At the MACE-MPA-0 (machine-learned potential) level, a 2D form of ordered Ba0.75Sr0.25FI shows a mean in-plane Young's modulus of the sheet of 32.56 N/m.